Calculated properties

We ran HSE06 on AgInLa₂Se₅ (space group Pnma) and found that its computed band gap is 1.5 eV.

When CH₅NaO₆P₂ (space group P2₁/c) is calculated with r²SCAN+rVV10, the electron density of states mass is 0.54 m_e, the effective density of conduction states at 300 K is 9.9e+18 per cm³, the distance to the next conduction band is 1.09 eV, the hole mass is 6.9 m_e, the hole density of states mass is 11 m_e and the effective density of valence states at 300 K is 9.3e+20 per cm³.

We ran r2SCAN on FO₁₂Se₄Y₃ (space group P6₃) and found that its electron mass (in the ab plane) is 10 m_e and its electron mass (along c) is 8.0 m_e.

We ran r²SCAN+rVV10 on Y4PtAsTe2 (space group P2/m) and found that its states at Fermi level with spin-orbit coupling is 0.54 per eV per atom.